Q: What does PET-OMat-S (machine-learned potential) give for TiZr2WN4 (#123)?
A: The volume is 11.1 Å³/atom.

Task: estimate the HSE06@PBE result for the (010) surface of baddeleyite-type NbNO (P21/c) (10.0 Å film).
Answer: ionization energy 3.84 eV